Simulation summary

Ruddlesden-Popper O$_{4}$Sr$_{2}$Ti (I4/mmm, tetragonal) was studied in r²SCAN, with faces that PET-OMat relaxed and DFT didn't, where its formation energy of a 5 nm particle, from slabs that a learned potential alone relaxed equals -3.271 eV per atom.